Simulation summary

Q: What does DD-r2SCAN give for a tantalum-for-gallium substitution (Ta_Ga) in zinc-blende GaP (F-43m) (lowest formation energy configuration for each q) (remark: the spin is unsure; not checked against measurements)?
A: The acceptor ionization energy (0/−1) is 2.21 eV, the pressure coefficient of ε(0/-1) − E_V is -8 meV/GPa and the pressure derivative of the (0/-1) level depth below the conduction-band minimum is -10 meV/GPa.

Q: What does r2SCAN+rVV10 give for HNMe2 adsorbed on hydroxylated monoclinic ZrO2(-111), with 2.3 terminal OH, 2.3 bridging OH and 2.3 H2O per nm² (intact molecule, surface coverage 0.75 nm^-2)?
A: The surface preparation energy (distortion to the adsorption geometry) is 0.24 eV, the adsorbate distortion energy is 0.04 eV, the ΔE_int of the deformed adsorbate and slab is -1.55 eV and the nonlocal dispersion component of E_ads is -0.33 eV.

Task: estimate the HSE06-D3(BJ)//r2SCAN+rVV10 result for the etch step (*N)SiF3 + HF(g) → *NH + SiF4(g) (HF breaking the last Si-N back bond, with a neighbouring group of the surface as the proton's relay; once the site has reacted with 2 HF) on amorphous Si3N4 surface terminated with 4.3 NH2 and 4.3 NH per nm² (Si center with bond distances of 1.58, 1.58 and 1.58 Å to F and 1.67 Å to N before reaction, 1.67 Å bond cleaved, 1.16 nm² simulation cell) (remark: one patch of a glass that a learned potential made; one site of one small amorphous model; the surface is metastable, as it has a lower form).
Answer: theoretical HOMO–LUMO gap of the thin slab before the step, including surface states 4.66 eV, position of the slab's highest filled level prior to reaction, with the vacuum level set to zero -5.77 eV and position of the slab's lowest empty level prior to reaction, with the vacuum level set to zero -1.10 eV

Task: estimate the rev-vdW-DF2//r2SCAN+rVV10 result for the etch step *Al + *NH2 + HBr(g) → *Al-Br + NH3(g) (HBr turning NH2 into NH3; once the site has reacted with 1 HBr) on (10-10) face of AlN with one F adsorbed on each topmost Al site and one H on each topmost N site (0.93 nm² surface cell) (remark: not checked against measurements; a higher saddle may lie on the way; a lower path may exist; includes the relief of any strain from the step before; the reference surface relaxed to a lower form; the saddle covers only a later part of the step).
Answer: activation barrier relative to the adsorbed reactants 2.87 eV and E_TS (relative to separated reactants) 2.49 eV

Task: estimate the harmonic transition-state theory on optB88-vdW//rev-vdW-DF2 result for the reaction Mo(N(CH3)2)4* → Mo(N(CH3)2)3* + N(CH3)2* on Mo/Si-terminated tetragonal MoSi2(110) (remark: the same calculation in rev-vdW-DF2 missed its lab check on barriers).
Answer: log10 of the rate constant of the forward reaction in s⁻¹ at 200 °C 4.6, log10 of the rate constant of the forward reaction in s⁻¹ at 300 °C 6.5, log10 of the rate constant of the forward reaction in s⁻¹ at 400 °C 7.8, log10 of the reverse rate constant in s⁻¹ at 300 °C, per site at unit coverages -2.2 and log10 of the reactive sticking coefficient at 300 °C 0.0

Q: What does transition-state theory on r2SCAN+rVV10 give for one triplet O2 molecule in amorphous-phase Na2Si2O5 (at one cell's bottleneck, in a ring of 4 Na, 2 Si and 6 O atoms, centred 1.42 Å from the nearest atom of the undisturbed glass, closest contact O to O 2.56 Å) (remark: not checked against measurements; a learned potential made the glass; bonds of the glass change; the search can miss sites where the gas takes an electron or reacts; uncertain by an order of magnitude or more; a real film may be far more permeable)?
A: The log₁₀[P/(mol m⁻¹ s⁻¹ Pa⁻¹)] (that cell, dilute gas, 25 °C) is -28.8, the log₁₀[P/(mol m⁻¹ s⁻¹ Pa⁻¹)] (that cell, dilute gas, 200 °C) is -23.7 and the log₁₀[P/(mol m⁻¹ s⁻¹ Pa⁻¹)] (that cell, dilute gas, 400 °C) is -21.0.

Task: estimate the DFT-r2SCAN result for a vanadium-for-zinc substitution in GaInO4Zn (R3m) (ordered approximant, q = +1 defect with 2 unpaired e⁻).
Answer: smallest eigenvalue of the on-site force-constant matrix of V 17.1 eV/Å², on-site IFC of V (intermediate axis) 23.3 eV/Å² and largest eigenvalue of the on-site force-constant matrix of V 23.3 eV/Å²

Q: What does r2SCAN+rVV10 give for polar orthorhombic (Pca21) Hf0.75Zr0.25O2 with Ge on 3.12% of the cation sites (fully relaxed, one Hf23Zr8GeO64 special quasirandom structure (SQS), single-domain, x_1 along the long axis and x_3 along P, with P referenced to fluorite) (remark: not checked against measurements)?
A: The elastic stiffness constant C11 is 364 GPa, the elastic stiffness constant C22 is 402 GPa, the elastic stiffness constant C33 is 398 GPa, the elastic stiffness constant C23 is 133 GPa, the elastic stiffness constant C13 is 107 GPa and the elastic stiffness constant C12 is 139 GPa.

Task: estimate the DFT-HSE06 result for an iron-for-gallium substitution adjacent to a nitrogen self-interstitial (Fe_Ga–N_i) in wurtzite GaN (P63mc) (q = +1, S = 5/2, approximately C1 symmetry) (remark: a state with opposed spins is lower; not HSE06's ground state).
Answer: net unpaired spin on all iron atoms combined 3.75 electrons, net unpaired spin on all gallium atoms combined 0.13 electrons and net unpaired spin on all nitrogen atoms combined 1.12 electrons

Task: estimate the DD-r2SCAN result for a lithium-for-gallium substitution adjacent to the oxygen vacancy (Li_Ga–V_O) in monoclinic Ga2O3 (3 Ga around the O site (mean 1.91 Å) and 6 O around the Ga site (mean 2.00 Å), M = 1 μ_B for charge -1, 0 μ_B for charge -2, charge -2 in its metastable form) (remark: one charge is never the lowest (negative U); one vibration describes it poorly; the host also self-traps holes; from an extrapolated curve; such barriers missed their lab check, and real ones can be far lower).
Answer: classical activation energy for hole capture at charge -2, from the CC diagram 1.42 eV

Q: What does r2SCAN on HSE06 geometries give for Ga on Al's site next to Ga on Al's site in alpha-Al2O3 (R-3c) (charge -1, spin 1/2, about C1 symmetry, nucleus: O with 3 Al at 1.81 to 1.93 Å, 2.27 Å from the atom with the most spin) (remark: this charge is never the stable one; in a test radical the isotropic part was over 25% off the all-electron value)?
A: The isotropic part of the ¹⁷O hyperfine tensor is -59.5 MHz and the ¹⁷O dipolar hyperfine coupling T (A∥ = a_iso + 2T) is -5.60 MHz.

Q: What does DFT-PBEsol give for diffusion of the O self-interstitial in bulk rock-salt MgO (Q = 0) (remark: the same calculation in r2SCAN missed its lab check)?
A: The migration energy barrier is 1.03 eV.

Q: What does B3LYP-D4/C-PCM with no outer waters give for [TeO2(HO2)2(OH)2]2- in aqueous media (octahedral, singlet, ligand bound by 2 O, protonated at O ×2; ligand, in any protonation state: peroxide)?
A: The Te–ligand bond length (O donor) is 2.103 Å, the tellurium–oxo bond distance is 1.880 Å and the Te–OH bond length is 2.012 Å.

Task: estimate the HSE06 on r2SCAN geometries result for an O atom (bonded to 3 Ga; 2.89 Å from the defect) at an O vacancy holding two H (charge +2; as one H on metal and a hydroxyl; the missing O was bonded to 2 Ga and 1 Zn; nearest metals Zn at 1.7 Å, Ga at 1.8 Å, Ga at 3.0 Å, Ga at 3.1 Å and Ga at 3.6 Å) in a-GaZnO (Ga:Zn = 1:1) (remark: such values missed their lab check; a learned potential made the glass; includes a lasting rearrangement of the glass).
Answer: electric quadrupole coupling constant C_Q of the O-17 nucleus 5.42 MHz

Q: What does r2SCAN ΔSCF on r2SCAN+rVV10 geometries give for a surface Cu atom (bonded to 9 Cu, and to Sb of the adsorbate; level with the adsorbate-free surface's top heavy atom) beside reacted SbH3 (split into H2Sb (on Cu) and H (on Cu)) on clean Cu(111) (adsorbate coverage of 1.14 per nm²) (remark: its lab check passed, but had no case like this; other products may be lower)?
A: The Cu 2p3/2 BE (vs. E_F, one-point calibration to experiment) is 932.91 eV, the Cu 2p3/2 binding energy shift relative to the substrate peak is 0.10 eV, the Cu 2p3/2 BE shift from the substrate line (initial-state part only) is 0.16 eV and the final-state (screening) contribution to the Cu 2p3/2 binding energy shift from the substrate line is -0.06 eV.

Q: What does B2GP-PLYP-D3(BJ)//ωB97X-D3(BJ) give for the gas-phase dissociative ionization e⁻ + BMe2(hfac) → BMe(hfac) + CH3⁺ + 2 e⁻ (hfac: hexafluoroacetylacetonato) (remark: not checked against measurements)?
A: The 0 K thermochemical threshold energy is 11.46 eV.

Task: estimate the LAK on r2SCAN geometries result for an O atom (bonded to 2 In and 1 Zn; 2.94 Å from the defect) at an O vacancy (charge +2; the missing O was bonded to 1 In, 1 Ga and 2 Zn; nearest metals Ga at 2.1 Å, Zn at 2.4 Å, In at 2.6 Å, Zn at 2.8 Å and In at 3.1 Å) in non-crystalline In–Ga–Zn oxide with [In]:[Ga]:[Zn] = 2:1:2 (remark: such values missed their lab check; a learned potential made the glass; includes a lasting rearrangement of the glass).
Answer: electric quadrupole coupling constant C_Q of the O-17 nucleus 4.39 MHz

Q: What does LAK on r2SCAN geometries give for a Zn atom (bonded to 4 O; 3.13 Å from the defect) at interstitial H (charge +1; as a hydroxyl; nearest metals Ga at 2.5 Å, In at 2.6 Å, In at 2.7 Å, Ga at 2.9 Å and Zn at 3.0 Å) in non-crystalline In–Ga–Zn oxide with [In]:[Ga]:[Zn] = 1:1:2 (remark: such values missed their lab check; a learned potential made the glass)?
A: The ⁶⁷Zn quadrupolar coupling constant C_Q is -24.7 MHz.

Q: What does PBEsol + Kubo-Greenwood give for silicon atoms randomly occupying aluminum lattice sites in AlRu (Pm-3m) (mean over directions with stationary atoms, defect-to-lattice-site ratio 25.0:100, or 50% of the aluminum positions)?
A: The ρ_res is 8.2 uOhm cm and the ρ_res/c (c = defect concentration) is 0.33 μΩ cm per % of sites.

Task: estimate the r2SCAN+rVV10 result for SiH3(NiPr2) on the fully Si–Cl terminated Si(111) surface (intact molecule, surface coverage 0.87 nm^-2) (remark: the gap nearly closes, so it's sensitive to the cell and method).
Answer: Q_Bader(adsorbate), net 0.00 e and vacuum level shift ΔE_vac due to adsorption 0.38 eV

Q: What does LAK on r2SCAN geometries give for an O atom (bonded to 2 In and 1 Ga at 1.86 to 2.06 Å) in amorphous In-Ga oxide (In:Ga = 2:1) (defect-free, quenched sample 3) (remark: such values missed their lab check; a learned potential made the glass)?
A: The electric quadrupole coupling constant C_Q of the O-17 nucleus is 4.48 MHz.

Q: What does LAK on r2SCAN geometries give for a Zn atom (bonded to 4 O; 2.53 Å from the defect) at interstitial H (charge +1; as a hydroxyl; nearest metals In at 2.4 Å, Zn at 2.4 Å, Zn at 2.5 Å, Zn at 2.6 Å and Zn at 2.7 Å) in non-crystalline In–Ga–Zn oxide with [In]:[Ga]:[Zn] = 2:1:3 (remark: such values missed their lab check; a learned potential made the glass)?
A: The ⁶⁷Zn quadrupolar coupling constant C_Q is -10.9 MHz.

Task: estimate the r2SCAN with semicore states result for an O atom (bonded to 1 In and 2 Ga at 1.82 to 2.39 Å) in amorphous In-Ga oxide (In:Ga = 1:5) (defect-free, quenched sample 5) (remark: such values missed their lab check; a learned potential made the glass).
Answer: electric quadrupole coupling constant C_Q of the O-17 nucleus 5.13 MHz

Q: What does PBEsol ΔSCF on r2SCAN+rVV10 geometries give for a Si atom (bonded to O and 3 C) of intact adsorbed SiMe3(OH) on 0.25 ML O(fcc)/Ir(111)-(2×2) (adsorbate coverage of 0.98 per nm²) (remark: its lab check passed, but had no case like this)?
A: The Si 2p3/2 BE (vs. E_F, one-point calibration to experiment) is 100.74 eV.